DFT results

MnFe3Si4 [R3], Co substituting for Fe, 1 in 12 | DFT (r2SCAN) | density of electronic states g(E) within roughly 0.4 eV on either side of the Fermi level: 0.513 states/eV per atom | spin polarization P close to the Fermi level: -53.07 % | total spin moment m_s of the cell: 19.52 Bohr magnetons | largest single-site spin moment (m_max): 2.387 Bohr magnetons